reaction Ta(CH3)Br4* + H* → TaBr4* + CH4* on Al3Ta(110) by non-spin-polarized r²SCAN+rVV10//rev-vdW-DF2 in VASP (remark: the same calculation in rev-vdW-DF2 missed its lab check; these minima needn't be the lowest) -> E_a (forward, from the last local minimum before the TS) 0.701 eV, reverse E_a from the product-side minimum next to the TS 1.928 eV
an isolated pair of neutral Rb and Y atoms, lowest electronic state found, head-on collision, by centre-of-mass energy by scalar-relativistic r²SCAN (remark: not checked against measurements) -> turning-point distance for a collision energy of 1 eV 2.509 Å, turning-point distance for a collision energy of 3 eV 2.210 Å, turning-point distance for a collision energy of 10 eV 1.858 Å, turning-point distance for a collision energy of 30 eV 1.531 Å, turning-point distance for a collision energy of 100 eV 1.191 Å, turning-point distance for a collision energy of 300 eV 0.901 Å